compound, case, theory, bond length between copper and the ligand's carbonyl O [Å], Cu–C(ligand) distance [Å]
aqueous [Cu(C₅H₇O₂)₂]⁻ ion, "distorted trigonal planar, singlet, ligand bound by 1 C and 2 carbonyl O; ligand, in any protonation state: acetylacetonate", B3LYP-D4/C-PCM with no outer waters, 2.019, 2.039